Simulation summary

YBrClI (space group P-1) by hybrid DFT (HSE06) -> calculated band gap 3.58 eV
FeGeAl (space group I4mm) by DFT (r2SCAN) -> second-order elastic constant C<sub>12</sub> 125.4 GPa, second-order elastic constant C<sub>13</sub> 106.5 GPa, second-order elastic constant C<sub>33</sub> 267.2 GPa, second-order elastic constant C<sub>44</sub> 129.1 GPa, maximum spin magnetic moment on a single atom 1.296 Bohr magnetons, ν<sub>VRH</sub> 0.255
TiSb (space group P2<sub>1</sub>3) by PET-OMat-S (machine-learned potential) -> B<sub>0</sub> 107 GPa
Ru<sub>2</sub>NiSn (space group P4/mmm) by PBEsol+SOC -> density of states within about 0.2 eV of the Fermi energy 0.733 states/eV per atom
Sr2AsI (space group R-3m) by HISS -> second-order elastic constant C<sub>13</sub> 16.26 GPa, second-order elastic constant C<sub>33</sub> 43.44 GPa, second-order elastic constant C<sub>44</sub> 16.21 GPa, ν<sub>VRH</sub> 0.240, polycrystalline longitudinal sound velocity 3.497 km/s, v<sub>t</sub> (polycrystal) 2.045 km/s
Cr2CdC (space group R3m) by DFT (LDA) -> total magnetic moment per atom 0.18 Bohr magnetons per atom
CoNi3Ge2 (space group P4mm) by PET-OMat-S (machine-learned potential) -> volume 12.3 Å^3/atom
AgCuAu<sub>2</sub>Sn<sub>2</sub> (space group Immm), +1% uniaxial strain parallel to [100] by DFT (r2SCAN) -> density of states within about 0.2 eV of the Fermi energy 0.315 states/eV per atom, energy relative to the unstrained structure 0.387 meV atom⁻¹, uniaxial stress σ (positive in tension) 0.630 GPa
CaAg<sub>2</sub>SnSSe<sub>3</sub> (space group P1) by MACE-MPA-0 (machine-learned potential) -> volume 26.8 Å^3/atom
Ge<sub>2</sub>Si<sub>3</sub> (space group Imma), (010)-plane biaxial strain: +2%, cell clamped out of plane by DFT (r2SCAN) -> calculated band gap 0.61 eV
HfNbGaC (space group P-6m2) by HSEsol -> volume 14.9 Å^3/atom
Ca3HfTiO7 (space group I4mm), at 4 GPa by GW (G0W0 from r2SCAN) -> calculated direct band gap 4.191 eV
HfGeO<sub>4</sub> (space group Cmmm), (100)-plane biaxial strain: -3.6% by r2SCANh -> R(589 nm) 11.10 %, optical constant n at 589 nm 1.999, k (589 nm) 0.000, optical constant n at 193 nm 2.397, k (193 nm) 0.142
Tl4SiGeS10 (space group P1), on the lattice of In4SiGeS10 by hybrid DFT (HSE06) -> calculated direct band gap 1.986 eV
Sc<sub>3</sub>As<sub>2</sub>Se (space group P-3m1), lattice parameters set to Sc<sub>3</sub>As<sub>2</sub>S values by MS1 -> density of states within about 0.2 eV of the Fermi energy 0.259 states/eV per atom
antifluorite Mg<sub>2</sub>C, -2% uniaxial strain parallel to [111] by hybrid DFT (HSE06) -> unit-cell edge length a 5.394 Å, volumetric mass density 2.567 g/cm³, avg. NN distance r<sub>NN</sub> 2.296 Å, minimum first-shell distance around C 2.296 Å, first-shell C bond distance (max.) 2.349 Å, avg. transverse strain ε<sub>T</sub> 0.496 %; vs lab value: unstrained Mg2C (cubic, Fm-3m): density 2.503 g/cm³
NaAg2AlCl6 (space group Fm-3m) by DFT-PBEsol -> calculated direct band gap 1.554 eV
NaBaVF<sub>6</sub> (space group P312), (0001)-plane biaxial strain: +0.5% by DFT (LDA) -> volume 15.1 Å^3/atom
C<sub>28</sub>H<sub>14</sub>O<sub>6</sub> (space group P2<sub>1</sub>/c), at a pressure of 8 GPa by HSE06+D3(BJ) -> calculated band gap 0.91 eV
Ta3Cu2 (space group I4/mmm) by rev-vdW-DF2 -> calculated band gap 0.00 eV
MnCuS<sub>2</sub> (space group R-3m), lattice parameters set to MnPdS<sub>2</sub> values by DFT (r2SCAN) (remark: doubtful: it relaxed to a cell whose proportions differ from the given one's by over 8%) -> total magnetic moment per atom 1.00 Bohr magnetons per atom
Fe<sub>3</sub>Co<sub>2</sub> (space group C2/c) by HSEsol -> calculated band gap 0.00 eV
Pb<sub>3</sub>ZnS<sub>3</sub>Se (space group R3m) by DFT-PBEsol -> unit-cell edge length a 4.036 Å, c-axis lattice parameter 40.15 Å, volumetric mass density 7.583 g/cm³, avg. NN distance r<sub>NN</sub> 2.828 Å
Hf<sub>3</sub>VMoC<sub>5</sub> (space group Cm) by DFT-PBEsol -> ΔE<sub>f</sub> -0.64 eV atom⁻¹